## Ga:CdSe in the wurtzite (P6₃mc) phase at [Ga] = 1.1×10²¹ cm⁻³ (6.25% of the Cd sites), ordered neutral dopants, r2SCAN+rVV10 lattice parameters of the pristine host, spin-orbit coupling neglected
r²SCAN results
remark: not checked against measurements
εF − εc for the undoped host with a jellium background at matched electron concentration: 1.508 eV

## InGaZnO4 (R3m) with La on 11.1% of the Zn sites (1.4×10²¹ cm⁻³), crystal with Ga and Zn in separate layers, periodic array of neutral dopants, at the undoped r2SCAN lattice, no spin-orbit coupling
HSE06 on r²SCAN geometries results
remark: not checked against measurements
EF relative to the CB edge (undoped host, rigid bands, equal number of added electrons): 1.329 eV
rigid-band density of states at the Fermi level of the undoped host at the same electron concentration: 2e+21 per eV per cm³